First-principles data

compound, space group, case, theory, remark, result, measured
Fe-atom interstitial in amorphous SiCN:H film material with hydrogen concentration of 39 at.%, -, mean over the most stable site of each cell, r²SCAN, not checked against measurements; the glass is a bond-switching model; charge or spin leaves the guest in some cells; an electronic state is unsure; inside a band, transition level above valence band (+3/+2) -1.25 eV, -
cubic zinc(II) sulfide, -, Ag substitutional on Zn, DD-RSH-CAM, a charge may not be stable; less sure for a partly filled d or f shell; a lower state may be missing; this method missed its lab check, transition level above valence band (+1/0) 0.39 eV; transition level below conduction band (+1/0) 3.71 eV; transition level above valence band (0/-1) 0.97 eV; transition level below conduction band (0/-1) 3.12 eV, "ZnS (phase not stated): defect level above the valence band = 720 meV (for Ag, acceptor)"
wurtzite GaN, P63mc, "F on N's site next to Fe on Ga's site, in its lowest form at each charge", r²SCAN, not checked against measurements, transition level above valence band (+2/+1) 0.72 eV; pressure coefficient of the transition level's height above the valence band (+2/+1) 1 meV/GPa; pressure coefficient of the transition level's depth below the conduction band (+2/+1) 34 meV/GPa, -
ordered Mg0.5Zn0.5O, "Pmc2_1, #26", "P interstitial defect, atomically ordered alloy", DD-RSH-CAM, a lower state may be missing; the host's gap may be too wide; this method missed its lab check, transition level above valence band (+3/+1) 3.98 eV; transition level below conduction band (+3/+1) 1.76 eV; transition level above valence band (+1/0) 4.16 eV; transition level below conduction band (+1/0) 1.58 eV; transition level above valence band (0/-1) 5.06 eV; transition level below conduction band (0/-1) 0.67 eV, -
Si2ON2, Cmc21, P on Si's site, DD-RSH-CAM, the host's gap may be too wide; this method missed its lab check, transition level above valence band (-1/-3) 7.17 eV; transition level below conduction band (-1/-3) 0.96 eV, -
AlN (aluminium nitride), -, "vanadium substitutional on Al, spin magnetic moments of 0 and 1 μB in charge states +2 and +1, respectively", HISS, this method missed its lab check, transition level above valence band (+2/+1) 1.36 eV; transition level below conduction band (+2/+1) 5.25 eV, -
alpha-aluminium oxide, "R-3c, #167", "Li substitutional on Al, spin magnetic moments of 1 and 0 μB in charge states -1 and -2, respectively", HISS, this method missed its lab check, transition level above valence band (-1/-2) 1.98 eV; transition level below conduction band (-1/-2) 7.46 eV, -
Si2CN4 (silicon carbodiimide nitride), "Aea2, #41", "Se substitutional on N, 8b site, CN = 1 (C), d_avg = 1.21 Å", DD-RSH-CAM, this method missed its lab check, transition level above valence band (+1/0) 3.51 eV; transition level below conduction band (+1/0) 3.95 eV; transition level above valence band (0/-1) 4.57 eV; transition level below conduction band (0/-1) 2.89 eV, -
ZrSiO4, I41/amd, interstitial Pt, r²SCAN with HSE06 band edges, "a lower state may be missing; spin-orbit coupling matters here, and is left out; less sure for a partly filled d or f shell; a charge may not be stable; the carriers may be the host's own; the host's gap may be too narrow", transition level above valence band (-2/-3) 6.25 eV; transition level below conduction band (-2/-3) 0.20 eV; transition level above valence band (-3/-4) 6.34 eV; transition level below conduction band (-3/-4) 0.10 eV, -
rhombohedral lanthanum aluminum oxide, -, Au substitutional on La, HSE06, "spin-orbit coupling matters here, and is left out; less sure for a partly filled d or f shell; r2SCAN misplaces the host's 4f levels; the host's gap may be too narrow", transition level above valence band (-2/-3) 5.02 eV; transition level below conduction band (-2/-3) 0.45 eV, -
Sn on B's site beside O on N's site in free-standing monolayer h-BN, -, -, dielectric-dependent range-separated hybrid r²SCAN, such values missed their lab check, transition level above valence band (+1/0) 0.71 eV; transition level relative to the vacuum level (+1/0) -7.14 eV; transition level above valence band (0/-1) 6.37 eV; transition level relative to the vacuum level (0/-1) -1.48 eV, -
tetragonal barium titanium oxide, "P4mm, #99", Ir substitutional on Ba, r²SCAN with HSE06 band edges, "the perfect host is probably unstable at 0 K; spin-orbit coupling matters here, and is left out; less sure for a partly filled d or f shell; a charge may not be stable; the host's gap is unsure", transition level above valence band (+4/+3) 0.91 eV; transition level below conduction band (+4/+3) 2.40 eV; transition level above valence band (+3/+2) 1.21 eV; transition level below conduction band (+3/+2) 2.10 eV; transition level above valence band (+2/+1) 1.37 eV; transition level below conduction band (+2/+1) 1.94 eV, -
Ge4SeS3, P-1, "Pt on Ge's site, an ordered alloy, on the 2i site with 2 S + 1 Se neighbours at a mean 2.48 Å", r²SCAN+rVV10 with HSE06 band edges, "spin-orbit coupling matters here, and is left out; a charge may not be stable; less sure for a partly filled d or f shell", transition level above valence band (0/-2) 0.74 eV; transition level below conduction band (0/-2) 0.87 eV; transition level above valence band (-2/-4) 1.61 eV; transition level below conduction band (-2/-4) 0.01 eV, -
InP (indium(III) phosphide), -, "Sb substitutional on In, spin magnetic moments of 1 and 0 μB in charge states +1 and 0, respectively", DD-r²SCAN, -, transition level above valence band (+1/0) 1.18 eV; transition level below conduction band (+1/0) 0.30 eV, -
HfZrO4, Pc, "Al on Hf's site next to W on Hf's site, an ordered alloy, in its lowest form at each charge", HSE06, not checked against measurements, transition level above valence band (+1/0) 3.36 eV; pressure coefficient of the transition level's height above the valence band (+1/0) 2 meV/GPa; pressure coefficient of the transition level's depth below the conduction band (+1/0) 9 meV/GPa, -
luzonite Ga0.75Al0.25As, -, "Sn substitutional on As, atomically ordered alloy", HSE06, not checked against measurements, transition level above valence band (0/-1) 0.40 eV; transition level below conduction band (0/-1) 1.27 eV, -